Within r2SCAN+rVV10, Rb2 Se4 Tl1 V1 [I$\bar{4}$2m] is found to have a m$_{e}$* of 1.50 m0.

C$_{23}$H$_{32}$O$_{6}$ [P1] was studied in r2SCAN+rVV10, where its m$_{e}$* equals 7.30 m0.

LiRa2IO6 [Fm-3m] was studied in r2SCAN meta-GGA, where its m$_{e}$* equals 0.57 m0.

Within r2SCAN+rVV10, Ga1 Sb1 Te3 [P2$_{1}$/m] is found to have a m$_{e}$* of 0.46 m0.

O7 W2 Y2 [C2/m] was studied in r2SCAN+U, where its m$_{e}$* equals 3.30 m0.

Within r2SCAN meta-GGA, K3 Nb1 O8 Ti2 [P$\bar{3}$m1] is found to have a m$_{e}$* of 1.50 m0.

Within r2SCAN+rVV10, C16H12CdN6O4 [C2/c] is found to have a m$_{e}$* of 12.00 m0.

CsLiDy2S4 [Cmcm] was studied in r2SCAN+rVV10, where its m$_{e}$* equals 0.55 m0.